Crystal; Symmetry; System; Method; Phonon frequency below which 50% of the heat is carried for a grain size of 100 nm [1/cm]; Phonon frequency below which 90% of the heat is carried for a grain size of 100 nm [1/cm]
orthorhombic Ca₆Co(CN₂)₂N₃; P2₁2₁2, orthorhombic; for T = 600 K; r2SCAN; 81; 225